Simulation summary

Q: What does DD-PBE0 on HSE06 geometries give for the point defect Br(O) in monoclinic HfO2 (P21/c) (charge 0, spin 1/2, on the O site with 3 Hf at a mean 2.08 Å, about C1 symmetry, nucleus: Hf with 7 O at 2.04 to 2.23 Å, 3.24 Å from the atom with the most spin) (remark: hardly checked against measurements for such a metal; the orbital term is left out, and may be large; the isotropic part lacks core polarization)?
A: The Hf-177 isotropic HFCC is 7.48 MHz and the dipolar ¹⁷⁷Hf hyperfine coupling constant T (A∥ = a_iso + 2T) is -0.48 MHz.